DFT results

POBr in P4/nmm by HSE06+D3(BJ) → calculated band-gap energy 1.4 eV
SrMgSF<sub>2</sub> in P4mm by HSE06+BSE → 589 nm refractive index with excitonic contributions included 1.948
WVGe<sub>2</sub>Si<sub>2</sub> in Cm by SevenNet-0 (machine-learned potential) → compression modulus 178 GPa
SrPdH<sub>6</sub> in R-3m, -2.25% [0001] uniaxial strain by PBEsol → frequency of the lowest Γ-point optical mode (negative values denote imaginary frequencies) 93.01 cm^-1, mean high-frequency relative permittivity 6.136, directionally averaged long-wavelength refractive index 2.477, optical birefringence (extraordinary minus ordinary) 0.114
chalcopyrite AgTlSe<sub>2</sub> by PBEsol → stiffness matrix element C44 19.03 GPa, isotropic Poisson ratio (VRH) 0.381, longitudinal acoustic velocity (polycrystalline average) 3.118 km/s, speed of sound (shear waves, polycrystal) 1.368 km/s, θ<sub>D</sub>^el 150.7 K
Cd<sub>2</sub>HgZnS<sub>4</sub> in R3m by r²SCAN (remark: doubtful) → isotropic average of the lattice thermal conductivity tensor at room temperature 2.047 W/(m K), lattice thermal conductivity in the c direction at room temperature 1.094 W/(m K), direction-averaged lattice contribution to the thermal conductivity at room temperature with every element isotopically pure 2.086 W/(m K)
GeSiO4 in Cmmm, at 4 GPa by PBEsol (remark: without LO-TO splitting) → highest phonon wavenumber at q = 0 (without LO–TO splitting) 891 cm^-1
Hf3PbO8 in P-43m by PBEsol → calculated band-gap energy 2.4 eV